First-principles data

[GGA-PBEsol] Co on the Ni site at the (111) twin boundary in MnP-type NiSi, one solute per 1.14 nm² of boundary area (remark: not checked against measurements; the cut leaves faces that lie above the crystal's plain ones): change in Griffith work of interfacial separation per solute atom (Rice-Wang, negative if embrittling), solute at the energetically preferred site on either fracture surface = 0.07 eV
[rev-vdW-DF2] clean NiAl(110) surface, ordered monolayer of the alkyne C8H6 (R-C≡CH → RCC* + ½ H2, R = phenyl), packing density 4.33 molecules/nm², 2 per supercell (remark: this kind of calculation missed its lab check; such changes were mostly too negative): work function shift ΔΦ on coating = -1.60 eV
[rev-vdW-DF2] decomposition of surface-bound RhCl(CO)₂ to surface-bound Rh(CO)₂ and Cl on Rh(211) with 10.3 coadsorbed B atoms per nm², surface cell area 1.07 nm² (remark: this method missed its lab check on clean surfaces' barriers; it may split as it lands): activation energy from the adsorbed reactant = 0.32 eV
[r²SCAN] platinum dialuminide (space group Fm3̄m), freestanding nanowire (growth direction [110], diameter 0.76 nm), 11 atoms/cell, cell formula Al₇Pt₄, 300 K, I ∥ wire axis, site-projected within atomic spheres (remark: magnetic here, unlike the bulk, perhaps spuriously; another spin state competes): fraction of the ballistic conductance carried by undercoordinated atoms = 96.0 %
[r²SCAN] monoclinic gallium oxide, missing oxygen atom paired with gallium-site zinc, charge state -1, O site with 3 Ga neighbours at 1.84–1.94 Å and Ga site with 6 O neighbours at 1.94–2.07 Å (remark: the vacancy's electrons may be shared out unevenly): avg. Bader charge (2 O sites, 3.6 Å from defect center) = -1.30 e, avg. Bader charge (2 O sites, 3.8 Å from defect center) = -1.31 e
[B2GP-PLYP-D3(BJ)//ωB97X-D3(BJ)] gas-phase ion-pair formation e⁻ + Ta(NMe2) → Ta⁻ + NMe2⁺ (rearranged) + e⁻ (remark: not checked against measurements; spin-contaminated; an atom's spin-orbit lowering may be too small): thermochemical threshold E_th(0 K) = 9.55 eV
[LAK on r2SCAN geometries] amorphous multicomponent oxide with In, Ga and Zn cations in a mole ratio of 2:3:1, O atom (bonded to 1 In and 3 Ga at 1.91 to 2.18 Å), defect-free quenched configuration #8 (remark: such values missed their lab check; a learned potential made the glass): ¹⁷O NMR quadrupolar coupling parameter C_Q = -2.75 MHz
[binary-encounter-Bethe (BEB) theory on G0W0 levels//ωB97X-D3(BJ)] gaseous SiF(NCO), name: fluoro(isocyanato)silicon (remark: not checked against measurements): k_iz (Maxwellian, T_e = 2 eV) = 1.3e-16 m³/s, k_iz (Maxwellian, T_e = 3 eV) = 1.2e-15 m³/s, k_iz (Maxwellian, T_e = 5 eV) = 8.7e-15 m³/s, k_iz (Maxwellian, T_e = 10 eV) = 5e-14 m³/s